{"formula": "LiHg2TlTe4", "sg": "P1", "xc": "PET-OMAD-S (machine-learned potential)", "transverse acoustic velocity vT in polycrystalline form [km s⁻¹]": 1.231, "ΘD (elastic) [K]": 127.2}
{"formula": "TaMnIrRh", "sg": "I-4m2", "xc": "DFT-r2SCAN", "remark": "doubtful: it relaxed to a cell whose proportions differ from the given one's by over 8%", "transverse acoustic velocity vT in polycrystalline form [km s⁻¹]": 2.529, "ΘD (elastic) [K]": 342.0}
{"formula": "Br4CsCu2Tl", "sg": "I222, #23", "xc": "DFT-r2SCAN", "transverse acoustic velocity vT in polycrystalline form [km s⁻¹]": 0.859, "ΘD (elastic) [K]": 88.00}
{"formula": "Cu3Pd5", "sg": "I4mm, #107", "case": "keeping the Ag5Cu3 lattice", "xc": "DFT-r2SCAN", "remark": "doubtful", "transverse acoustic velocity vT in polycrystalline form [km s⁻¹]": 1.853, "ΘD (elastic) [K]": 250.6}
{"formula": "Al5MoRh4", "sg": "P4/mmm, #123", "xc": "DFT-r2SCAN", "transverse acoustic velocity vT in polycrystalline form [km s⁻¹]": 3.589, "ΘD (elastic) [K]": 499.5}
{"formula": "Al4As4BSb", "sg": "I-4m2, #119", "xc": "DFT-r2SCAN", "transverse acoustic velocity vT in polycrystalline form [km s⁻¹]": 3.371, "ΘD (elastic) [K]": 396.6}
{"formula": "Li2Rb2Te4Zr", "sg": "C222, #21", "xc": "DFT-PBEsol", "transverse acoustic velocity vT in polycrystalline form [km s⁻¹]": 1.391, "ΘD (elastic) [K]": 141.3}
{"formula": "Al10TiW", "sg": "P312, #149", "xc": "DFT-PBEsol", "transverse acoustic velocity vT in polycrystalline form [km s⁻¹]": 3.960, "ΘD (elastic) [K]": 524.3}
{"formula": "Ge3NiPdRu2Si", "sg": "P1, #1", "case": "P1 site ordering, fraction of unlike pairs = 50%", "xc": "PET-OMat-S (machine-learned potential)", "transverse acoustic velocity vT in polycrystalline form [km s⁻¹]": 2.716, "ΘD (elastic) [K]": 369.2}
{"formula": "LiO4ScZn2", "sg": "Aem2, #39", "xc": "MACE-MPA-0 (machine-learned potential)", "transverse acoustic velocity vT in polycrystalline form [km s⁻¹]": 3.120, "ΘD (elastic) [K]": 449.1}
{"formula": "AuZn3", "sg": "Pmm2, #25", "xc": "DFT-PBEsol", "transverse acoustic velocity vT in polycrystalline form [km s⁻¹]": 1.913, "ΘD (elastic) [K]": 261.1}
{"formula": "AgCd2GaO4", "sg": "Ama2, #40", "xc": "MACE-MPA-0 (machine-learned potential)", "transverse acoustic velocity vT in polycrystalline form [km s⁻¹]": 1.649, "ΘD (elastic) [K]": 223.0}